* TiN (100), bare, reaction RuCp2 → C10H9Ru* + H* (by C-H scission, with the H going to the surface's N; RuCp2 = bis(cyclopentadienyl)ruthenium) at a full inhibitor layer of acetylacetone (enol) (bound by Hacac → C5H7O2* + ½ H2; 3.4 per nm²), less one molecule per cell,, 1.78 nm² periodic slab model: rev-vdW-DF2//r2SCAN+rVV10 (remark: not checked against measurements) apparent barrier (transition state vs. separated reactants) 2.05 eV, energy barrier with respect to the adsorbed state 2.53 eV, ETS(inhibited) − ETS(uninhibited), each at its best site 1.63 eV, reaction energy from the separated reactants to the adsorbed products 1.67 eV
* a-SiO2 (4.1 OH/nm²), reaction [C5H13O2Si]* + Ru(tmm)(CO)3 → [C5H13O2Si]Ru(tmm)(CO)2* + CO (Ru(tmm)(CO)3 = tricarbonyl(trimethylenemethane)ruthenium) at a full inhibitor layer of trimethoxy(propyl)silane (bound by Si(nPr)(OMe)3 + H* → SiC5H13O2* + CH4O; 2.8 per nm²), less one molecule per cell,, 1.45 nm² periodic slab model: rev-vdW-DF2//r2SCAN+rVV10 (remark: not checked against measurements; an unconfirmed saddle; one patch of a glass that a learned potential made; the slab has a lower form) apparent barrier (transition state vs. separated reactants) 1.37 eV, energy barrier with respect to the adsorbed state 2.14 eV
* clean tungsten (110) surface, reaction Zr(NMe2)4 → C8H23N4Zr* + H* (by C-H scission; Zr(NMe2)4 = tetrakis(dimethylamido)zirconium) at a full inhibitor layer of bis(dimethylamino)dimethylsilane (bound by SiMe2(NMe2)2 → SiC4H12N* + C2H6N*; 1.3 per nm²), less one molecule per cell,, 1.48 nm² periodic slab model: optB88-vdW//r2SCAN+rVV10 (remark: not checked against measurements; its electronic state is in doubt) apparent barrier (transition state vs. separated reactants) -1.80 eV, energy barrier with respect to the adsorbed state 0.42 eV, ETS(inhibited) − ETS(uninhibited), each at its best site 1.29 eV, reaction energy from the separated reactants to the adsorbed products -2.65 eV
* a-Si3N4 surface bearing 4.3 NH2 groups and 4.3 NH groups per nm², reaction N-H* + Ru(C6H6)(chd) → N-Ru(C6H6)(chd·H)* (Ru(C6H6)(chd) = (benzene)(1,3-cyclohexadiene)ruthenium) at a full inhibitor layer of acetylacetone (enol) (bound by Hacac + NH2* → C5H7O2* + NH3; 3.4 per nm²), less one molecule per cell,, 1.16 nm² periodic slab model: optB88-vdW//r2SCAN+rVV10 (remark: not checked against measurements; a spectator ligand has slipped on or left its metal; an unconfirmed saddle; its edge-sharing tetrahedra may be unusually reactive; one patch of a glass that a learned potential made; the slab has a lower form) apparent barrier (transition state vs. separated reactants) 1.56 eV, energy barrier with respect to the adsorbed state 2.43 eV, ETS(inhibited) − ETS(uninhibited), each at its best site 0.97 eV
* clean ruthenium (0001) surface, reaction HfCpCl3 → C5H4Cl3Hf* + H* (by C-H scission; HfCpCl3 = trichloro(cyclopentadienyl)hafnium), 1.01 nm² periodic slab model: rev-vdW-DF2//r2SCAN+rVV10 (remark: r2SCAN+rVV10 missed its lab check on barriers) apparent barrier (transition state vs. separated reactants) -1.97 eV
* a-Al2O3 (7.2 OH/nm²), reaction O-[C4H12NSi]* + WCl5 → O-WCl4* + [C4H12NSi]Cl at a full inhibitor layer of bis(dimethylamino)dimethylsilane (bound by SiMe2(NMe2)2 + H* → SiC4H12N* + C2H7N; 1.8 per nm²), 1.11 nm² periodic slab model: r2SCAN+rVV10 (remark: not checked against measurements; from a constrained structure, not a true saddle; one patch of a glass that a learned potential made; the slab has a lower form; the true top may be higher) apparent barrier (transition state vs. separated reactants) -0.61 eV, energy barrier with respect to the adsorbed state 0.36 eV
* clean copper (111) surface, reaction [C2H3O2]* + HfCp(NMe2)3 → NMe2* + [C2H3O2]Hf(C5H5)(NMe2)2* (HfCp(NMe2)3 = (cyclopentadienyl)tris(dimethylamido)hafnium) at a full inhibitor layer of acetic acid (bound by AcOH → C2H3O2* + ½ H2; 6.7 per nm²), less one molecule per cell,, 1.48 nm² periodic slab model: r2SCAN+rVV10 (remark: not checked against measurements; an unconfirmed saddle) apparent barrier (transition state vs. separated reactants) 1.07 eV, energy barrier with respect to the adsorbed state 1.83 eV
* a-HfO2 (6.7 OH/nm²), reaction O-H* + HfCp2Me2 → O-Hf(C5H5)Me2* + CpH (HfCp2Me2 = bis(cyclopentadienyl)dimethylhafnium) at a full inhibitor layer of aniline (bound by aniline + OH* → C6H6N* + H2O; 4.2 per nm²), less one molecule per cell,, 1.19 nm² periodic slab model: HSE06-D3(BJ)//r2SCAN+rVV10 (remark: not checked against measurements; a surface atom is drawn up, over an unknown barrier; an unconfirmed saddle; one patch of a glass that a learned potential made) apparent barrier (transition state vs. separated reactants) 1.97 eV, energy barrier with respect to the adsorbed state 2.82 eV, ETS(inhibited) − ETS(uninhibited), each at its best site 2.11 eV